{"formula": "Pd2NiAu", "sg": "R-3m", "case": "(11-20) surface, 4.1 Å film", "xc": "r2SCAN+rVV10", "density of states N(E) averaged over approximately E_F ± 0.2 eV [states/eV per atom]": 0.663, "spin polarization near the Fermi level [%]": -51.76, "maximum atom-resolved spin moment [μ_B]": 1.200}
{"formula": "tetragonal Y4AgZn", "sg": "P4/mmm", "xc": "LDA", "density of states N(E) averaged over approximately E_F ± 0.2 eV [states/eV per atom]": 1.410}
{"formula": "(101)-oriented tetragonal V4WRu surface", "sg": "P4/mmm", "case": "film thickness 11.3 Å", "xc": "PBEsol", "density of states N(E) averaged over approximately E_F ± 0.2 eV [states/eV per atom]": 0.867}
{"formula": "InBiO2", "case": "(10-10)-oriented film, roughly 9 angstroms thick, using the ordered phase's crystallographic axes, outermost bismuth atoms replaced by antimony", "xc": "HISS+SOC", "remark": "doubtful", "density of states N(E) averaged over approximately E_F ± 0.2 eV [states/eV per atom]": 0.131}